Simulation summary

We ran DFT-PBEsol on Zr2TiSiO8 (Imm2) and found that its computed band gap is 2.30 eV.
We ran r2SCAN+rVV10 on Cs2KRbTe2 (P-4m2) and found that its volume is 53.4 Å³/atom.
We ran PBEsol+D3 on Ga3P2As (C222) and found that its computed smallest direct gap is 1.294 eV.
We ran r2SCAN+D3(BJ) on Ca2PbBr6 (C2/m) ((001) biaxial strain, ε = +2.4%) and found that its lowest optical phonon at the zone centre (negative if imaginary) is 13.17 cm⁻¹.
We ran DFT-HSE06 on 2H-gold (uniaxial strain ∥ [11-20]: -0.5%) (remark: doubtful: the k-mesh, or the interpolation on it, may be too coarse) and found that its lowest optical phonon at the zone centre (negative if imaginary) is 46.01 cm⁻¹.
We ran DFT-HSE06 on cobalt monogermanide (P6/mmm) (remark: without LO-TO splitting) and found that its highest zone-center phonon frequency is 388 cm-1.
When RuAl2 (Pnma) is calculated with PET-OMAD-S (machine-learned potential) (remark: without LO-TO splitting), the highest zone-center phonon frequency is 431 cm-1.
When TaCr2Mn (F-43m) (+2.4% biaxial strain in the (111) plane, other dimensions held) is calculated with PET-OMat-S (machine-learned potential) (remark: without LO-TO splitting), the highest zone-center phonon frequency is 262 cm-1.
When ordered Cd0.5Zn0.5Se0.25Te0.75 (Pmm2) is calculated with DFT-r2SCAN, the density is 5.623 g/cm³, the mean distance to the nearest neighbour is 2.620 Å, the lattice constant a is 4.402 Å, the lattice constant b is 8.759 Å, the lattice constant c is 6.260 Å and the mean distance from the Zn site to its 4 nearest neighbours is 2.623 Å.
When Rb3ClBr2 (P-3m1) (pressure: 0.5 GPa) is calculated with SevenNet-l3i5 (machine-learned potential), the volume is 39.6 Å³/atom.
When Ti3Mo2Pt (P4/mmm) (pressure: 6 GPa) is calculated with DFT-HSE06, the computed band gap is 0.00 eV.
We ran rMS-RPBEl on Ba4In2AlGaO10 (Imm2) and found that its volume is 16.0 Å³/atom.
We ran DD-r2SCANH on double perovskite strontium aluminum tantalate and found that its computed band gap is 6.04 eV.
When LaMo2Si2C (P4/mmm) (uniaxial strain ∥ [110]: +0.8%) is calculated with DFT-HSE06, the volume is 16.2 Å³/atom.
We ran SOGGA on BaSnN2 (I-42d) and found that its volume is 17.9 Å³/atom.
When Y4ZrCu (P4/mmm) is calculated with DFT-PBEsol, the formation energy is -0.02 eV/atom.